Crystal & Symmetry & Functional & Remark & Result \\
\hline
Bi2 Ca3 Mn1 O9 & P$\bar{3}$m1, No. 164 & r²SCAN & - & E$_{form}$ -1.96 eV per atom \\
F2 Mo1 O1 Tl1 & P4/mmm, No. 123 & r²SCAN & doubtful & maximum local spin moment 0.912 μ_B \\
Cd1 Ga1 P1 Se1 & R3m, No. 160 & r²SCAN & - & E$_{form}$ -0.55 eV per atom \\
Bi2 S3 Sb1 Sc6 & C2/m, No. 12 & r²SCAN & - & calculated density 5.768 g/cc; mean nearest-neighbour distance 2.718 Å; lattice parameter a 6.749 Å; b lattice parameter 11.69 Å; c lattice constant 6.983 Å; conventional-cell β 108.8 degrees \\